Simulation summary

Ag3AsO4 in P-43n, No. 218, Mn replacing Ag, site fraction 1/12 / DFT (LDA) / density of states within about 0.4 eV of the Fermi level 0.064 states/eV per atom / spin polarisation near the Fermi level 14.24 % / net spin moment of the cell 4.982 μB / largest spin moment on one atom 4.496 μB